Calculated properties

Calculations on a hydrogen–oxygen defect pair (H$_{i}$–O$_{C}$) in 4H-SiC (P6$_3$mc, no. 186) (4H polytype, charge 0, spin 1/2, on the quasi-cubic site of C, about C1 symmetry, nucleus: Si with 4 C at 1.88 to 1.89 Å, 2.96 Å from the atom with the most spin) with r2SCAN on HSE06 geometries (remark: this charge is never the stable one) yield a net spin on the atom (in its Voronoi cell) of 0.030 electrons. With PBEsol on HSE06 geometries, we obtain for the tungsten interstitial (W$_{i}$) in diamond cubic Si (Fd-3m, no. 227) (charge +1, spin 1/2, about C3v symmetry, nucleus: Si with 4 Si at 2.34 to 2.35 Å, 4.84 Å from the atom with the most spin) (remark: sensitive to the k-mesh) a net spin on the atom (in its Voronoi cell) of 0.030 electrons. With DFT-HSE06, we obtain for Ge on Si's site next to Ge on Si's site in α-quartz SiO2 (P3221) (charge -1, spin 1/2, about C1 symmetry, nucleus: Ge with 4 O at 1.79 to 1.92 Å, part of the defect and with the most spin) (remark: this charge is never the stable one) a net spin on the atom (in its Voronoi cell) of 0.408 electrons, a net s spin on the atom (in its PAW sphere) of 0.170 electrons, a net p spin on the atom (in its PAW sphere) of 0.086 electrons and a net d spin on the atom (in its PAW sphere) of 0.015 electrons. With DD-PBE0 on HSE06 geometries, we obtain for Co on Hf's site in monoclinic HfO2 (P21/c) (charge -1, spin 2, about C1 symmetry, nucleus: Co with 5 O at 1.92 to 2.26 Å, part of the defect and with the most spin) a net spin on the atom (in its Voronoi cell) of 3.173 electrons. With PBEsol on HSE06 geometries, we obtain for a vacancy–carbon defect pair (V$_{N}$–C$_{N}$) in β-Si$_3$N$_4$ (charge -1, spin 1/2, on the N site with 3 Si at a mean 1.73 Å and the N site with 3 Si at a mean 1.74 Å, about Cs symmetry, nucleus: Si with 3 N at 1.75 to 1.77 Å, with the most spin) a net spin on the atom (in its Voronoi cell) of 0.388 electrons. Calculations on a hydrogen–vacancy defect pair (H$_{i}$–V$_{Si}$) in zinc-blende SiGe (an ordered alloy, charge -2, spin 1/2, about Cs symmetry, nucleus: Si with 4 Ge at 2.40 to 2.42 Å, 6.3 Å from the atom with the most spin, mean of 2 alike) with PBEsol on HSE06 geometries yield a net spin on the atom (in its Voronoi cell) of 0.015 electrons. Calculations on an oxygen vacancy (V$_{O}$) in rutile SnO$_2$ (charge +1, spin 1/2, about C2v symmetry, nucleus: Sn with 5 O at 1.98 to 2.04 Å, 3.98 Å from the atom with the most spin) with PBEsol on HSE06 geometries yield a net spin on the atom (in its Voronoi cell) of 0.076 electrons. With DD-PBE0 on HSE06 geometries, we obtain for a vacancy–fluorine defect pair (V$_{O}$–F$_{O}$) in monoclinic ZrO$_2$ (P2$_1$/c, no. 14) (charge 0, spin 1/2, on the O site with 4 Zr at a mean 2.21 Å and the O site with 3 Zr at a mean 2.09 Å, about C1 symmetry, nucleus: Zr with 6 O at 2.04 to 2.31 Å, 3.33 Å from the atom with the most spin) a net spin on the atom (in its Voronoi cell) of 0.056 electrons.